Compound & Space group & Method & Remark & Result \\
\hline
NbRuSb half-Heusler & - & DFT-HSE06 & - & calculated least direct gap 2.33 eV; calculated band gap with spin-orbit coupling 1.00 eV; calculated least direct gap with spin-orbit coupling 2.22 eV \\
monoclinic SnHSe2 & Pm & DFT-HSE06 & - & calculated least direct gap 0.89 eV; calculated band gap with spin-orbit coupling 0.41 eV; calculated least direct gap with spin-orbit coupling 0.88 eV \\
monoclinic Ti(SeO3)2 & P2_1/c & DFT-HSE06 & - & calculated least direct gap 4.03 eV; calculated band gap with spin-orbit coupling 4.01 eV \\
Na2MnO2 & C2/c & DFT-HSE06 & - & calculated least direct gap 2.34 eV \\
triclinic C12H10Cl2CuN2O5 & P-1 & DFT-HSE06 & - & calculated least direct gap 3.04 eV \\
K3Ho2YSe6 & C2/m & DFT-HSE06 & 4f levels left out & calculated least direct gap 3.29 eV \\
monoclinic Rb3Y2US6 & C2/m & DFT-HSE06 & - & calculated least direct gap 1.02 eV \\
monoclinic Fe2OF2 & C2/c & DFT-HSE06 & - & calculated least direct gap 2.80 eV \\
monoclinic RaPu(PO4)2 & C2/c & DFT-r2SCAN & - & calculated least direct gap 1.64 eV; calculated band gap with spin-orbit coupling 1.49 eV \\
monoclinic C3H8CuN2O4 & P2_1/c & DFT-HSE06 & - & calculated least direct gap 4.05 eV \\
BiSc2OsO8 & Cmmm & DFT-HSE06 & - & calculated least direct gap 1.09 eV \\
tetragonal CsRbI2 & P4/mmm & DFT-HSE06 & - & calculated least direct gap 4.93 eV; calculated band gap with spin-orbit coupling 4.57 eV; calculated least direct gap with spin-orbit coupling 4.57 eV \\
monoclinic In5Cl4F3 & C2/m & r2SCAN+rVV10 & - & calculated least direct gap 2.08 eV \\
rhombohedral Mg4Mn9O13 & R3m & DFT-HSE06 & - & calculated least direct gap 3.28 eV \\
triclinic C15H8Br2O3 & P-1 & DFT-HSE06 & - & calculated least direct gap 3.08 eV; calculated band gap with spin-orbit coupling 3.02 eV \\
triclinic RbAg(SO4)2 & P-1 & DFT-HSE06 & - & calculated least direct gap 2.24 eV; calculated band gap with spin-orbit coupling 2.10 eV \\